| Compound | Symmetry | Theory | Normalized volume derivative of the magnetic moment, (V/M)(dM/dV) | Hydrostatic bulk modulus [GPa] |
|---|---|---|---|---|
| iron tetrapolyvanadate | P2₁/c | r2SCAN+U | 0.02 | 37.0 |